* amorphous HfO2 film surface with an areal OH density of 6.7/nm², reaction HfCl4 → HfCl3* + Cl* at a full inhibitor layer of benzoic acid (bound by PhCOOH + OH* → C7H5O2* + H2O; 5.0 per nm²), less one molecule per cell,, 1.19 nm² surface unit cell: HSE06-D3(BJ)//r2SCAN+rVV10 (remark: not checked against measurements; one patch of a glass that a learned potential made) ΔE_rxn (separated reactants → adsorbed products) -0.88 eV